| formula | method | log10 of the threshold drift in mV |
|---|---|---|
| threefold F in HfO2, 2 nm on 1.07 nm of SiO2 with a dipole of +0.4 V | HSE06 trap levels in multiphonon rate equations with Poisson's equation | -0.923 |